Computed values

r2SCAN+rVV10 run on monoclinic TaKS₃ (space group No. 11) finished: formation energy = -1.29 eV/atom